Crystal  Space group  Theory  Complexity factor of the holes in HSE06  Hole mass in HSE06, in the lightest direction [mₑ]  Hole mass in HSE06, in the heaviest direction [mₑ]  Least vertical distance from the holes' band to the next, near its edge, in HSE06 [eV]  Assured complexity factor of the holes in HSE06  Assured density-of-states mass of the holes in HSE06 [mₑ]
monoclinic Cu₂ZnSiTe₂S₂  C2  HSE06 hybrid DFT  0.9  0.49  1.18  0.11  0.9  0.60